formula & system & method & remark & log10 of the net turnover frequency in s⁻¹ at 150 °C, neglecting competing reactions & log10 of the net turnover frequency in s⁻¹ at 250 °C, neglecting competing reactions & log10 of the net turnover frequency in s⁻¹ at 350 °C, neglecting competing reactions & log10 of the net turnover frequency in s⁻¹ at 450 °C, neglecting competing reactions \\
\hline
β-Si3N4(0001) with 6.0 OH and 6.0 NH per nm² & reaction O-H* + HfCp(NMe2)3 → O-Hf(C5H5)(NMe2)2* + HNMe2 (HfCp(NMe2)3 = (cyclopentadienyl)tris(dimethylamido)hafnium), 1.50 nm² cell, gas at 10 Pa & transition-state theory on optB88-vdW//r2SCAN+rVV10 & r2SCAN+rVV10 missed its lab check on sticking probabilities; an upper limit; no saddle was found; the slab has a lower form & 4.1 & 4.1 & 4.0 & 4.0 \\
a-SiO2 slab with 4.1 surface OH per nm² & reaction OH* + CF3C2H4SH → C3H4F3S* + H2O, 1.45 nm² periodic slab, gas held at 10 Pa & transition-state theory on optB88-vdW//r2SCAN+rVV10 & r2SCAN+rVV10 missed its lab check on sticking probabilities; an unconfirmed saddle; one patch of a glass that a learned potential made; the slab has a lower form; with estimated vibrations & -7.9 & -6.6 & -5.8 & -5.1 \\